Simulation summary

At the r2SCAN+rVV10//rev-vdW-DF2 level, Al(N(CH3)2)(CH3)2 adsorbed on Mo(110) (remark: the same calculation in rev-vdW-DF2 missed its lab check on binding energies; some starts fell apart, so it may be short-lived) shows a harmonic free energy of adsorption at 10 Pa and 200 °C of -1.31 eV, a harmonic free energy of adsorption at 10 Pa and 300 °C of -1.00 eV and a harmonic free energy of adsorption at 10 Pa and 400 °C of -0.70 eV. At the r2SCAN+SOC level, LiLaBi₂ (space group P4/nmm) (DFT-r2SCAN optimised crystal structure) (remark: without dispersion, so weakly bound layers or chains may lie too far apart) shows a ⟨vF⟩ of 7.03 ×10⁵ m/s. According to ωB97X-D3(BJ), gaseous THF (name: tetrahydrofuran) has a minimum Hirshfeld charge on a single CH₂ group of 0.01 e, a max. signed Hirshfeld charge on one CH₂ group of 0.08 e and a net Hirshfeld charge on the O atom of -0.20 e. At the rev-vdW-DF2 on r2SCAN+rVV10 geometries level, the reaction Si-O + HBr → Si-Br + H-O of one molecule with one Si-O bond in OSG (SiCOH) with a Si-CH₂-Si to Si-O-Si ratio of 1:3 (Si₃₂C₁₆O₄₈H₃₂ cell) (scission of a representative 1.6 Å bond, with 4 O around the attacked silicon and 2 Si subtending 158° at the leaving oxygen) (remark: the same calculation in r2SCAN+rVV10 missed its lab check on reaction energies; the glass is a bond-switching model; the attacked bond doesn't fully break) shows a ΔE_rxn (vs. free molecule + empty glass, negative = favourable) of 1.19 eV. At the GGA-PBEsol level, w-AlN:In with In at 8.33% of cation sites, located in every other (0001) cation plane (no applied stress or strain, Al₄₄In₄N₄₈ cell, mono-domain) (remark: not checked against measurements) shows a C11 of 358 GPa, a C12 of 132 GPa, a C13 of 105 GPa, a C33 of 348 GPa and a C44 of 102 GPa. At the PBEsol ΔSCF on r2SCAN+rVV10 geometries level, a C atom (in C11H24HfN3, which has no bond to the surface; bonded to 3 H and N; 7.1 Å above the adsorbate-free surface's top heavy atom; one of 5 alike) of reacted HfCp(NMe2)3 (turned into C11H24HfN3 (with H from the slab, with no bond to the surface)) on H-covered Ru(0001) (θ = 1 ML, fcc sites) (0.99 nm⁻² coverage) (remark: not checked against measurements; other products may be lower; the hole is probably overscreened in this small cell; a charge-transfer final state, so the main line may lie higher) shows a C 1s core-level shift relative to C bonded to 3 H and N in gas-phase HfCp(NMe2)3, with the work function of the adsorbate-free surface added of 1.42 eV. According to r²SCAN, an In atom (bonded to 5 O; 2.55 Å from the defect) at interstitial H (charge +1; as a hydroxyl; nearest metals Ga at 2.3 Å, Zn at 2.5 Å, Zn at 2.5 Å, In at 2.6 Å and Zn at 2.7 Å) in amorphous InGaZnO4 (remark: not checked against measurements; a learned potential made the glass; without the cell's charged background, about 0.2 eV higher per unit of positive charge; with the core hole its sign may differ) has an initial-state In 1s binding energy relative to the average for indium in the defect-free film of 0.32 eV and a ΔEB(In 1s, initial state) with respect to the same site in the defect-free cell of 0.21 eV. At the PBEsol on r2SCAN geometries level, Ag on W's site in amorphous WN (mean over sites) (remark: not checked against measurements; a learned potential made the glass; some hops differ from the host atom's; sites were chosen for an easy hop of the host's atom) shows an E_bind to an adjacent W vacancy (> 0 for attraction) of -0.12 eV. At the DD-RSH-CAM + a hydrogenic model with r2SCAN's band mass level, B on Ge's site in zinc-blende GeSi (space group F-43m) (remark: this method missed its lab check) shows a (1-/0) CTL above the VBM of 0.03 eV and a (1-/0) CTL below the CBM of 0.98 eV. At the rev-vdW-DF2 level, an ordered monolayer of the thiol C2H6S (R-SH → RS* + ½ H2, R = ethyl) on bare Cu(111) (5.21 molecules per nm², 2 per cell) (remark: this kind of calculation missed its lab check; without the metal adatoms that real thiolates bind; such changes were mostly too negative) shows a work function shift ΔΦ on coating of -1.44 eV. According to optB88-vdW//rev-vdW-DF2, the decomposition of adsorbed PtI to adsorbed atomic Pt and I on silicon-terminated PtSi(011) (b < a < c axis convention) (remark: the same calculation in rev-vdW-DF2 missed its lab check) has an activation energy from the adsorbed reactant of 0.24 eV. At the rev-vdW-DF2 level, WO2Cl adsorbed on W(110) (remark: this method missed its lab check on binding energies) shows a harmonic free energy of adsorption at 10 Pa and 200 °C of -3.86 eV, a harmonic free energy of adsorption at 10 Pa and 300 °C of -3.56 eV and a harmonic free energy of adsorption at 10 Pa and 400 °C of -3.27 eV.